First-principles data

[r2SCAN+D3(BJ)] AuGa2 (space group No. 225): density of states within about 0.4 eV of the Fermi level = 0.284 states/eV per atom
[LDA] B2 CoAl (space group Pm-3m): density of states within about 0.4 eV of the Fermi level = 0.471 states/eV per atom
[PW91] Li7Zn (space group No. 187): density of states within about 0.4 eV of the Fermi level = 0.422 states/eV per atom
[PBEsol] SrAl4 (space group No. 69): density of states within about 0.4 eV of the Fermi level = 0.297 states/eV per atom, shear modulus (Hill average) = 25.95 GPa, Young's modulus (Hill average) = 67.59 GPa, Poisson's ratio (Hill average) = 0.302, longitudinal speed of sound in a polycrystal = 5.547 km/s, transverse speed of sound in a polycrystal = 2.952 km/s
[PBEsol] BaLi3 (space group No. 225): density of states within about 0.4 eV of the Fermi level = 0.981 states/eV per atom, highest zone-centre vibration of the computed cell = 216.4 cm⁻¹
[PBE] RhSe2 (space group No. 205), fixed CoSe2 cell: density of states within about 0.4 eV of the Fermi level = 0.653 states/eV per atom
[LDA] rock-salt TiC: density of states within about 0.4 eV of the Fermi level = 0.162 states/eV per atom
[optB86b-vdW] B1 ZnTe: density of states within about 0.4 eV of the Fermi level = 0.478 states/eV per atom, energy relative to the wurtzite structure = 225.9 meV/atom
[PBE] HfTi3C4 (space group Pm-3m): density of states within about 0.4 eV of the Fermi level = 0.165 states/eV per atom, energy of mixing from TiC and HfC in the Fm-3m structure = 53.36 meV/atom
[TPSS] AgPb (space group P4/mmm): density of states within about 0.4 eV of the Fermi level = 0.367 states/eV per atom
[LDA] rock-salt NbC: density of states within about 0.4 eV of the Fermi level = 0.362 states/eV per atom, Drude plasma energy (mean over directions) = 7.559 eV, resistivity times mean free path, ρλ (mean over directions) = 7.069 10⁻¹⁶ Ω m²
[PBEsol] Zr3InN4 (space group No. 221) (remark: doubtful): density of states within about 0.4 eV of the Fermi level = 0.295 states/eV per atom